DFT results

Al2Cu (C2/m), (100) surface, 20.1 Å film | PBEsol+D3 | work function 4.3 eV